DFT results

K<sub>4</sub>Ge<sub>9</sub>O<sub>20</sub> (I4<sub>1</sub>/a) by r²SCAN -> electron density of states mass 0.42 m_e, effective density of conduction states at 300 K 6.9e+18 per cm³, distance to the next conduction band 1.25 eV, hole density of states mass 34 m_e, effective density of valence states at 300 K 4.9e+21 per cm³, distance to the next valence band 0.00 eV
PaRu<sub>3</sub>Ga<sub>2</sub> (P-3m1) by r²SCAN -> electrons per atom (filled shells, Ga 4s) 1.0, band centre from the Fermi level (filled shells, Ga 4s) -7.29 eV, electrons per atom (filled shells, Ga 4p) 1.9, band centre from the Fermi level (filled shells, Ga 4p) -3.66 eV
Y3ZnC3 (Pmma) by r²SCAN+rVV10 -> unscreened plasma energy of free electrons 2.66 eV, least unscreened plasma energy over polarisations 1.63 eV, lowest plasmon 12.19 eV, sunlight absorbed by an opaque piece 56 %, daylight through a 10 nm film 50 %, width of hyperbolic range 0.00 eV
MgAg3Ga6 (Cmc21) by r²SCAN -> mean Bader charge (Mg) 1.55 e, mean Bader charge (Ag) -0.44 e, mean Bader charge (Ga) -0.04 e
Ni2NdAs2 (No. 139) by r²SCAN -> colour CIELAB (L*) 75, colour CIELAB (a*) 4, colour CIELAB (b*) 10, colour CIELAB (C*) 11
ordered BaPt<sub>3</sub>Sn<sub>0.5</sub>Ge<sub>0.5</sub> (C2/m) by r²SCAN -> interband ε2 (0.5 eV) 46, interband ε2 (0.75 eV) 40, interband ε2 (1 eV) 29, interband ε2 (1.25 eV) 22, interband ε2 (1.5 eV) 22, interband ε2 (2 eV) 19
K<sub>3</sub>CrRh<sub>2</sub>Se<sub>6</sub> (C2/m) by r²SCAN -> Curie Weiss temperature -11 K
BaMgPtGa<sub>2</sub> (Imm2) by r²SCAN -> volume 22.7 Å³ per atom
LaPd<sub>2</sub>Ga (Pnma) by r²SCAN -> bulk modulus 100 GPa
CuHgCr4S8 (F-43m) by r²SCAN -> mean Bader charge (Cu) 0.65 e, mean Bader charge (Hg) 0.61 e, mean Bader charge (Cr) 1.41 e, mean Bader charge (S) -0.86 e
NdPt<sub>2</sub>Ge<sub>2</sub> (P4/nmm) by r²SCAN -> interband ε2 (3 eV) 11, interband ε2 (5 eV) 8.2
Cs3Mg2PaS6 (C2/m) by r²SCAN+rVV10 shifted to the HSE06 gap -> refractive index at 589 nm (perpendicular to the ab plane) 2.23, refractive index at 589 nm (along a) 2.29, refractive index at 589 nm (along b) 2.29